Calculated properties

formula, case, functional, remark, "hydrogen binding energy with respect to interstitial H 6.0 Å into amorphous InGaZnO₄ (positive = bound), Fermi level at the valence-band maximum of amorphous InGaZnO₄ [eV]", "binding energy relative to interstitial H 6.0 Å into amorphous InGaZnO₄, bound positive, midgap Fermi level of amorphous InGaZnO₄ [eV]"
oxygen-vacancy–hydrogen complex near the interface of an amorphous SiO₂ film on amorphous InGaZnO₄, 2.2 Å into the amorphous InGaZnO4 from interface 1, HSE, one site in one model; a lower structure may be missing; the passivant doesn't stay bonded at the defect; includes a wider rearrangement of the stack; its depth differs with its charge; not checked against measurements, 0.21, 0.21